{"formula": "H2O2* dissociation to OOH* and H* on Rh(111) with 1.9 preadsorbed methylcyclopentadienyl groups per nm²", "case": "1.57 nm² cell", "xc": "rev-vdW-DF2", "remark": "this method missed its lab check on clean surfaces' barriers; the clean surface's value is doubtful; the clean surface's cell may differ in width", "transition-state destabilisation relative to the clean surface, both energies referenced to the gas (positive = less stable) [eV]": -0.03}
{"formula": "reaction HCOOH* → HCO* + OH* on Ru(10-15) precovered with 2.4 Me-amd per nm²", "case": "1.69 nm² cell, Me-amd: N,N'-dimethylacetamidinate", "xc": "RPBE//rev-vdW-DF2", "remark": "the clean surface's cell may differ in width", "transition-state destabilisation relative to the clean surface, both energies referenced to the gas (positive = less stable) [eV]": 0.94}
{"formula": "elementary step Al(CH3)3* → Al(CH3)2* + CH3* on Mo(321) at an Br precoverage of 6.3 nm⁻²", "case": "1.11 nm² cell", "xc": "r²SCAN+rVV10//rev-vdW-DF2", "remark": "the same calculation in rev-vdW-DF2 missed its lab check on clean surfaces' barriers; the clean surface's value is doubtful", "transition-state destabilisation relative to the clean surface, both energies referenced to the gas (positive = less stable) [eV]": 2.07}